PbCd2S3 (space group Imm2), +3% strain applied along the [001] axis by HSE06 hybrid DFT → theoretical energy gap 2.48 eV